Computed values

Compound  Symmetry  Functional  Average volume per atom [Å³/atom]
manganese ruthenium selenide (MnRu2Se5)  Cmc2_1  r2SCAN+rVV10  18.5